First-principles data

Formula; Symmetry; System; Functional; Remark; Result
strontium superoxide; C2/c, No. 15; -; OFR2; -; electronic density of states near the Fermi level (within about 0.2 eV) 1.053 states/eV per atom
BaO6Ru2Sn; P4/mmm, No. 123; -; TASK; -; "electronic density of states near the Fermi level (within about 0.2 eV) 0.260 states/eV per atom; spin polarisation near the Fermi level -42.21 %; maximum atom-resolved spin moment 1.686 Bohr magnetons"
Al3GaSe6; Cm, No. 8; (001) biaxial strain, ε = -1.5%; GLLB-SC; doubtful; electron effective mass 0.43 m_0
GaRuV; P6_3/mmc, No. 194; -; PET-OMat-S (machine-learned potential); -; enthalpy of formation -0.2 eV/atom